{"compound": "Ir-Cu compound Ir2Cu3", "space_group": "R-3m", "method": "r²SCAN", "volumetric mass density [g/cm3]": 14.84, "decomposition energy ΔEd (compound minus competing phases) [meV atom⁻¹]": 52, "atomization energy per atom [eV per atom]": 5.13, "DOS at EF [per eV per atom]": 0.61}
{"compound": "Na6TaSbS8", "space_group": "P-4", "method": "r2SCAN+rVV10", "volumetric mass density [g/cm3]": 3.21, "decomposition energy ΔEd (compound minus competing phases) [meV atom⁻¹]": 5, "atomization energy per atom [eV per atom]": 3.80}
{"compound": "YBi2Cu2O4", "space_group": "I4/mmm", "method": "r2SCAN+rVV10", "volumetric mass density [g/cm3]": 7.93, "decomposition energy ΔEd (compound minus competing phases) [meV atom⁻¹]": 295, "atomization energy per atom [eV per atom]": 4.67, "DOS at EF [per eV per atom]": 0.11}
{"compound": "Ge11ISc16", "space_group": "P-4", "method": "r²SCAN", "volumetric mass density [g/cm3]": 4.77, "decomposition energy ΔEd (compound minus competing phases) [meV atom⁻¹]": 77, "atomization energy per atom [eV per atom]": 4.75, "DOS at EF [per eV per atom]": 0.60}
{"compound": "rubidium scandium sulfide Rb3Sc8S12", "space_group": "P2/m", "system": "NM calculation", "method": "r2SCAN+rVV10", "volumetric mass density [g/cm3]": 3.21, "atomization energy per atom [eV per atom]": 5.28, "DOS at EF [per eV per atom]": 0.286}
{"compound": "ThCo2Si", "space_group": "Cmcm", "method": "vdW-DF-cx", "volumetric mass density [g/cm3]": 9.86, "decomposition energy ΔEd (compound minus competing phases) [meV atom⁻¹]": -34, "DOS at EF [per eV per atom]": 0.71}
{"compound": "CrNi15O32Si7Tl", "space_group": "Cm", "method": "r2SCAN+U", "volumetric mass density [g/cm3]": 5.66, "decomposition energy ΔEd (compound minus competing phases) [meV atom⁻¹]": 19}
{"compound": "cesium indium telluride CsIn2Te4", "space_group": "I422", "method": "r2SCAN+rVV10", "volumetric mass density [g/cm3]": 4.93, "decomposition energy ΔEd (compound minus competing phases) [meV atom⁻¹]": 144, "atomization energy per atom [eV per atom]": 2.83, "DOS at EF [per eV per atom]": 0.92}
{"compound": "As4Be2GeSi", "space_group": "I-4", "method": "r²SCAN", "volumetric mass density [g/cm3]": 4.48, "decomposition energy ΔEd (compound minus competing phases) [meV atom⁻¹]": 0, "atomization energy per atom [eV per atom]": 3.71}
{"compound": "hafnium thallium boride Hf5Tl2B8", "space_group": "P-6m2", "method": "GGA-PBEsol", "volumetric mass density [g/cm3]": 12.39, "decomposition energy ΔEd (compound minus competing phases) [meV atom⁻¹]": 30, "DOS at EF [per eV per atom]": 0.31}
{"compound": "Ge2S3", "space_group": "Pnma", "method": "r2SCAN+rVV10", "volumetric mass density [g/cm3]": 3.87, "decomposition energy ΔEd (compound minus competing phases) [meV atom⁻¹]": 83, "atomization energy per atom [eV per atom]": 3.75}
{"compound": "Al2Hf2NaO12ScY2", "space_group": "I-42d", "method": "r²SCAN", "volumetric mass density [g/cm3]": 5.67, "atomization energy per atom [eV per atom]": 6.91}
{"compound": "zinc sulfide Zn16S15", "space_group": "I-43m", "method": "r²SCAN", "volumetric mass density [g/cm3]": 4.22, "decomposition energy ΔEd (compound minus competing phases) [meV atom⁻¹]": 65, "atomization energy per atom [eV per atom]": 3.07}
{"compound": "Ba4GeTe2", "space_group": "I-42d", "method": "r2SCAN+rVV10", "volumetric mass density [g/cm3]": 5.31, "atomization energy per atom [eV per atom]": 4.05}
{"compound": "HHf12N15", "space_group": "R3", "method": "r2SCANh", "volumetric mass density [g/cm3]": 12.85, "decomposition energy ΔEd (compound minus competing phases) [meV atom⁻¹]": 170}
{"compound": "lutetium ruthenium carbide Lu3RuC", "space_group": "P4/mmm", "method": "r²SCAN", "volumetric mass density [g/cm3]": 11.17, "decomposition energy ΔEd (compound minus competing phases) [meV atom⁻¹]": 47, "atomization energy per atom [eV per atom]": 5.78, "DOS at EF [per eV per atom]": 0.43}
{"compound": "NaBaMg2Cl7", "space_group": "Imma", "method": "r2SCAN+rVV10", "volumetric mass density [g/cm3]": 2.76, "decomposition energy ΔEd (compound minus competing phases) [meV atom⁻¹]": 41, "atomization energy per atom [eV per atom]": 3.85}
{"compound": "lead dysprosium copper selenide PbDyCuSe3", "space_group": "Pnma", "method": "r²SCAN", "volumetric mass density [g/cm3]": 7.65, "decomposition energy ΔEd (compound minus competing phases) [meV atom⁻¹]": -10, "measured": "PbDyCuSe3 (orthorhombic): density 7.734 g/cm³ (calculated from X-ray cell)"}
{"compound": "V-W compound VW", "space_group": "Pm-3m", "method": "r²SCAN", "volumetric mass density [g/cm3]": 13.53, "decomposition energy ΔEd (compound minus competing phases) [meV atom⁻¹]": 3, "atomization energy per atom [eV per atom]": 6.40, "DOS at EF [per eV per atom]": 0.86}
{"compound": "copper magnesium oxide CuMg4O5", "space_group": "C2/m", "method": "r2SCAN+U", "volumetric mass density [g/cm3]": 4.27, "decomposition energy ΔEd (compound minus competing phases) [meV atom⁻¹]": 27}
{"compound": "tricalcium divanadate", "space_group": "I4122", "method": "r²SCAN", "volumetric mass density [g/cm3]": 3.29, "decomposition energy ΔEd (compound minus competing phases) [meV atom⁻¹]": -17, "atomization energy per atom [eV per atom]": 6.04, "measured": "Ca3V2O8 (R3c): density 3.177 g/cm³ (X-ray density)"}
{"compound": "hafnium tungsten oxide HfW7O24", "space_group": "P-1", "method": "r2SCAN+U", "volumetric mass density [g/cm3]": 6.80, "decomposition energy ΔEd (compound minus competing phases) [meV atom⁻¹]": 83}
{"compound": "Nb-Rh compound NbRh", "space_group": "Pmma", "method": "r²SCAN", "volumetric mass density [g/cm3]": 10.38, "decomposition energy ΔEd (compound minus competing phases) [meV atom⁻¹]": 6, "atomization energy per atom [eV per atom]": 6.36, "DOS at EF [per eV per atom]": 0.83}
{"compound": "hafnium tin sulfide Hf3SnS8", "space_group": "P-3m1", "method": "r2SCAN+rVV10", "volumetric mass density [g/cm3]": 5.55, "decomposition energy ΔEd (compound minus competing phases) [meV atom⁻¹]": 46, "atomization energy per atom [eV per atom]": 5.45}